First-principles data

formula, symmetry, system, functional, result
Th3P4-type Th₃Sb₄, -, "temperature: 600, bands: hse06, carriers: holes, doping: 19", strained cells' stresses (r2SCAN), P-wave modulus (AMSET input) 141 GPa
WMo₃, Fm3̄m, -, DFT (r2SCAN), net magnetic moment μ 0.00 Bohr magnetons per atom